Simulation summary

With DFT-PBE, we obtain for a V$_\text{Ru}$[0] center (next to 1 Ge, 6 Ru and 6 Si) in Ru$_4$GeSi$_3$ in R3 (32-atom cell) a mean outward displacement of first-shell atoms from the defect site of -0.060 Å and a max. displacement of host atoms of 0.203 Å.